Computed values

We ran PET-OMat-S+D3(BJ) (machine-learned potential) on InGaSeTe (space group P3m1) and found that its elastic tensor component C44 is 9.27 GPa.
We ran GGA-PBE on a neutral nitrogen interstitial (Nᵢ) in Ta₅NbN₆ (space group Cm) (24-atom cell) and found that its maximum host-atom displacement Δr_max is 0.092 Å.
We ran SevenNet-0 (machine-learned potential) on MgZnSi₂O₆ (space group I222) and found that its Voigt–Reuss–Hill shear modulus is 31.70 GPa, its Young's modulus E in the Hill approximation is 87.19 GPa, its highest Γ-point phonon frequency of the simulation cell is 1074 cm⁻¹, its ΔH_mix relative to ZnSiO₃ (Ibam) and MgSiO₃ (Ibam) is -1.572 meV/atom, its Voigt-Reuss-Hill Poisson ratio ν_VRH is 0.375 and its polycrystalline longitudinal sound velocity is 7.551 km/s.
We ran SevenNet-0 (machine-learned potential) on ZnGeO3 (space group Cm) and found that its atomic volume is 11 Å³ per atom.